r2SCAN+rVV10 predicts that MgIn2Te4 in I-4 has a density of 5.14 g/cm³, an energy above competing phases of -11 meV/atom and a cohesive energy of 3.03 eV/atom. When MgIn2Te4 (β-Cu2HgI4 type, I-42m) is measured, the density is 5.39 g/cm³.
r2SCAN predicts that C36 NbZn2 in No. 194 has a density of 8.40 g/cm³, an energy above competing phases of -28 meV/atom, a cohesive energy of 3.36 eV/atom and a states at Fermi level of 0.28 per eV per atom.
r2SCAN+rVV10 predicts that AgCd2InS4 in No. 8 has a density of 4.85 g/cm³, an energy above competing phases of 27 meV/atom and a cohesive energy of 3.24 eV/atom.
r2SCAN predicts that tantalum dinitride in No. 54 has a density of 11.67 g/cm³, a cohesive energy of 6.11 eV/atom and a states at Fermi level of 0.26 per eV per atom.
vdW-DF3-opt2 gives YAlC in No. 63 a density of 4.39 g/cm³, an energy above competing phases of -14 meV/atom and a states at Fermi level of 0.13 per eV per atom.
PBEsol gives TbTiSi in No. 129 a density of 6.49 g/cm³, an energy above competing phases of 16 meV/atom and a states at Fermi level of 1.18 per eV per atom.
PBEsol predicts that Ba3Al2Ge3 in No. 63 has a density of 5.15 g/cm³, an energy above competing phases of 0 meV/atom and a states at Fermi level of 0.32 per eV per atom.
r2SCAN+rVV10 predicts that In16SnAs15 in No. 217 (non-spin-polarized) has a density of 5.60 g/cm³, a cohesive energy of 3.18 eV/atom and a states at Fermi level of 0.191 per eV per atom.